First-principles data

* tetragonal Ti2HfCN2 (I4/mmm, tetragonal), (110)-oriented surface, 4.4 Å thick layer: GGA-PBE surface energy 1.40 J/m²
* monoclinic HfTiO4 (hafnium titanate) (P21, monoclinic), (001)-oriented surface, 5.0 Å thick layer: PBEsol+U (remark: doubtful: it includes the strain energy of another functional's geometry) surface energy 2.51 J/m²
* cubic Co (cobalt metal) (Fm-3m, cubic), (110)-oriented surface, 4.9 Å thick layer: PET-OMat-S (machine-learned potential) surface energy 2.47 J/m²; vs observed: Co (Fm-3m): mean surface energy 2.282 J/m² (high temperature, near melting point)
* trigonal Ti2ZrCN2 (P3m1, trigonal), (11-20)-oriented surface, 7.7 Å thick layer: r²SCAN (remark: doubtful: it includes the strain energy of another functional's geometry) surface energy 2.98 J/m²
* tetragonal InGa2PAs2 (I-4m2, tetragonal), (100)-oriented surface, 4.0 Å thick layer: GGA-PBE (remark: doubtful: it includes the strain energy of another functional's geometry) surface energy 0.42 J/m²
* SrCaTi2O6 (I-42m), (100) surface, 8.1 Å film: GGA-PBE (remark: doubtful: it includes the strain energy of another functional's geometry) surface energy 0.92 J/m²
* AlAs (aluminium arsenide), (110)-oriented surface, 6.0 Å thick layer: CHGNet 0.3.0 (machine-learned potential) surface energy 0.45 J/m²
* orthorhombic HfTiN (Cmmm, orthorhombic), (010)-oriented surface, 14.9 Å thick layer: AM05 (remark: doubtful: it includes the strain energy of another functional's geometry) surface energy 2.97 J/m²
* α-CsCl (Pm-3m), (110) surface, 14.4 Å film: revPBE (remark: doubtful: it includes the strain energy of another functional's geometry) surface energy 0.05 J/m²
* orthorhombic In2AlP2As (Imm2, orthorhombic), (010)-oriented surface, 12.4 Å thick layer: rev-vdW-DF2 (remark: doubtful: it includes the strain energy of another functional's geometry) surface energy 0.76 J/m²
* orthorhombic NiAl2 (Immm, orthorhombic), (001)-oriented surface, 16.0 Å thick layer: r²SCAN (remark: doubtful: it includes the strain energy of another functional's geometry) surface energy 1.80 J/m²
* rhombohedral VMoC2 (R-3m, rhombohedral), (10-10)-oriented surface, 5.2 Å thick layer: GGA-PBEsol surface energy 3.02 J/m²
* tetragonal V5S4 (I4/m, tetragonal), (110)-oriented surface, 18.8 Å thick layer: AM05 (remark: doubtful: it includes the strain energy of another functional's geometry) surface energy 1.06 J/m²
* tetragonal TaNbC2 (P4/mmm, tetragonal), (110)-oriented surface, 6.7 Å thick layer: GGA-PBEsol surface energy 1.78 J/m²
* rhombohedral ScInN2 (R-3m, rhombohedral), (10-10)-oriented surface, 3.8 Å thick layer: GGA-PBE (remark: doubtful: it includes the strain energy of another functional's geometry) surface energy 1.63 J/m²
* α-SnS (Pnma), (010) surface, 6.0 Å film: SevenNet-0 (machine-learned potential) surface energy 0.34 J/m²